## wurtz-stannite Ag2CdGeS4
r²SCAN+rVV10 results
mean surface energy of the equilibrium shape: 0.46 J/m²

## Li2TeCl6 (P-31m)
r²SCAN+rVV10 results
remark: with most of the surface rearranged
mean surface energy of the equilibrium shape: 0.17 J/m²
share of the equilibrium shape on its main form of face: 99 %
flatness of the equilibrium shape: 1
elongation of the equilibrium shape: 1.62
formation energy of a 5 nm particle: -1.310 eV per atom